| crystal | system | method | remark | ¹⁷O NMR quadrupolar coupling parameter C_Q [MHz] |
|---|---|---|---|---|
| amorphous InGaZnO4 of low density (5.53 g/cm³) | O atom (bonded to 1 In, 1 Ga and 2 Zn; 2.67 Å from the defect) at interstitial H (charge +1; as a hydroxyl; nearest metals Zn at 2.4 Å, In at 2.6 Å, In at 2.7 Å, Ga at 2.9 Å and In at 3.4 Å) | LAK on r2SCAN geometries | such values missed their lab check; a learned potential made the glass; includes a lasting rearrangement of the glass | 3.43 |